PBEsol + Landauer transport predicts that the nitrogen-containing 52.2° asymmetric Σ75 boundary with GB planes (3 -4 0) and (2 -11 10) in bcc molybdenum (lowest configuration found in the search, areal density 2.69 solute atoms/nm²) (remark: the same calculation in r2SCAN missed its lab check on pure metals' clean boundaries) has a segregation-induced change in GB specific resistance of 0.096 fΩ m², a RA product of 1.00 fΩ m², an average electron reflection coefficient, incident from the (3 -4 0) grain of 55.3 %, an average electron reflection coefficient, incident from the (2 -11 10) grain of 54.6 % and an areal Landauer conductance of 0.5479 ×10¹⁵ S/m².

LAK + Landauer transport gives interstitial O at the asymmetric 70° grain boundary (10 -6 -4 1)/(8 -6 -2 -9) in hcp Ru (site ranked 56 of 137 from the most stable by a learned potential, 0.99 solute atoms per nm²) (remark: the same calculation in r2SCAN missed its lab check on pure metals' clean boundaries) a segregation-induced change in GB specific resistance of 0.137 fΩ m², a RA product of 0.902 fΩ m², an average electron reflection coefficient, incident from the (10 -6 -4 1) grain of 56.1 %, an average electron reflection coefficient, incident from the (8 -6 -2 -9) grain of 61.4 % and an areal Landauer conductance of 0.6513 ×10¹⁵ S/m².